First-principles data

| Crystal | Symmetry | Theory | Theoretical minimum vertical gap between the valence and conduction bands [eV] |
|---|---|---|---|
| KMn$_{3}$O$_{6}$ | Cm, no. 8 | r2SCAN+U | 1.37 |